Computed values

According to DFT-PBEsol, orthorhombic Cd<sub>4</sub>STe<sub>3</sub> (space group Amm2, #38) (remark: without LO-TO splitting) has a maximum zone-center phonon frequency (no LO-TO splitting) of 243 cm⁻¹.
At the DFT-HSE06 level, tetragonal LaTi<sub>2</sub>CoPd (space group I4mm, #107) (remark: without LO-TO splitting) shows a maximum zone-center phonon frequency (no LO-TO splitting) of 275 cm⁻¹.
According to rVV10, ZrS2Br2 (space group C2/m) (remark: without LO-TO splitting) has a maximum zone-center phonon frequency (no LO-TO splitting) of 516 cm⁻¹.
At the Stillinger-Weber (force field) level, trigonal CdSe (space group P3<sub>1</sub>21, #152) (remark: doubtful; without LO-TO splitting) shows a maximum zone-center phonon frequency (no LO-TO splitting) of 209 cm⁻¹.
According to HISS, Sr2Mn2OSe2F2 (space group I4/mmm) (remark: without LO-TO splitting) has a maximum zone-center phonon frequency (no LO-TO splitting) of 458 cm⁻¹.
According to DFT-r2SCAN, rhombohedral In<sub>2</sub>Al<sub>3</sub>N<sub>3</sub>P<sub>2</sub> (space group R3m, #160) (remark: without LO-TO splitting) has a maximum zone-center phonon frequency (no LO-TO splitting) of 722 cm⁻¹.
At the N12 level, cubic Be<sub>4</sub>Se<sub>3</sub>O (space group P-43m, #215) (uniaxial [110] strain of -1%) (remark: without LO-TO splitting) shows a maximum zone-center phonon frequency (no LO-TO splitting) of 675 cm⁻¹.
According to DFT-r2SCAN, trigonal TaZr<sub>2</sub>SiC<sub>4</sub> (space group P3m1, #156) (at a pressure of 4.5 GPa) (remark: without LO-TO splitting) has a maximum zone-center phonon frequency (no LO-TO splitting) of 815 cm⁻¹.
According to SevenNet-0 (machine-learned potential), orthorhombic Nb<sub>3</sub>CN<sub>2</sub> (space group Ima2, #46) (remark: without LO-TO splitting) has a maximum zone-center phonon frequency (no LO-TO splitting) of 651 cm⁻¹.
At the PET-MAD-S 1.6 (machine-learned potential) level, orthorhombic RhGaS (space group Pmn2<sub>1</sub>, #31) (uniaxial [010] strain of +2%) (remark: without LO-TO splitting) shows a maximum zone-center phonon frequency (no LO-TO splitting) of 389 cm⁻¹.
According to DFT-r2SCAN, trigonal Y<sub>2</sub>ZrN<sub>3</sub> (space group P-3m1, #164) (at a pressure of 4 GPa) (remark: without LO-TO splitting) has a maximum zone-center phonon frequency (no LO-TO splitting) of 520 cm⁻¹.
At the DFT-r2SCAN level, CaSF (space group C2/m) (on the lattice of BaSF) (remark: without LO-TO splitting) shows a maximum zone-center phonon frequency (no LO-TO splitting) of 473 cm⁻¹.
According to PET-OMat-S (machine-learned potential), trigonal Ga<sub>3</sub>Al<sub>2</sub>BP<sub>6</sub> (space group P3m1, #156) (remark: without LO-TO splitting) has a maximum zone-center phonon frequency (no LO-TO splitting) of 711 cm⁻¹.
According to DFT-HSE06, tetragonal Ga<sub>4</sub>NAs<sub>2</sub>Sb (space group I-42m, #121) (at a pressure of 1.5 GPa) (remark: without LO-TO splitting) has a maximum zone-center phonon frequency (no LO-TO splitting) of 551 cm⁻¹.
According to MACE-MPA-0 (machine-learned potential), monoclinic K<sub>3</sub>RbAg<sub>2</sub>Sb<sub>2</sub> (space group Pm, #6) (remark: without LO-TO splitting) has a maximum zone-center phonon frequency (no LO-TO splitting) of 187 cm⁻¹.
At the WC level, hexagonal NaAgLiSb (space group P6<sub>3</sub>mc, #186) (under biaxial strain of +1% in the (0001) plane) (remark: without LO-TO splitting) shows a maximum zone-center phonon frequency (no LO-TO splitting) of 330 cm⁻¹.
At the PET-MAD-S 1.6 (machine-learned potential) level, hexagonal TaGe<sub>2</sub> (space group P6<sub>4</sub>22, #181) (in the unit cell of TaSi<sub>2</sub>) (remark: without LO-TO splitting) shows a maximum zone-center phonon frequency (no LO-TO splitting) of 294 cm⁻¹.
According to DFT-r2SCAN, tetragonal BaPt<sub>2</sub>As (space group I-42d, #122) (remark: without LO-TO splitting) has a maximum zone-center phonon frequency (no LO-TO splitting) of 316 cm⁻¹.
At the DFT-HSE06 level, tetragonal CaCo<sub>2</sub>SiGe (space group I4mm, #107) (remark: without LO-TO splitting) shows a maximum zone-center phonon frequency (no LO-TO splitting) of 406 cm⁻¹.
At the DFT-HSE06 level, tetragonal AuCuAl<sub>2</sub>Se<sub>4</sub> (space group I-4, #82) (remark: without LO-TO splitting) shows a maximum zone-center phonon frequency (no LO-TO splitting) of 369 cm⁻¹.
According to SevenNet-0 (machine-learned potential), monoclinic InAl<sub>3</sub>AsSb<sub>3</sub> (space group Cm, #8) (under biaxial strain of +2% in the (001) plane) (remark: without LO-TO splitting) has a maximum zone-center phonon frequency (no LO-TO splitting) of 286 cm⁻¹.
According to DFT-r2SCAN, cubic Hf<sub>2</sub>CoCu (space group Fm-3m, #225) (remark: without LO-TO splitting) has a maximum zone-center phonon frequency (no LO-TO splitting) of 163 cm⁻¹.
According to MACE-MPA-0 (machine-learned potential), trigonal BaLa<sub>2</sub>O<sub>3</sub> (space group P-3m1, #164) (remark: without LO-TO splitting) has a maximum zone-center phonon frequency (no LO-TO splitting) of 254 cm⁻¹.
According to DFT-PBEsol, TiSi3C4 (space group Amm2) (remark: without LO-TO splitting) has a maximum zone-center phonon frequency (no LO-TO splitting) of 804 cm⁻¹.